Simulation summary

Within vdW-DF-C09, the (100) face of CuTi$_2$ (space group I4/mmm, tetragonal) (thickness t = 5.8 Å) (remark: doubtful: it includes the strain energy of another functional's geometry) is found to have a specific surface energy of 2.7 J/m².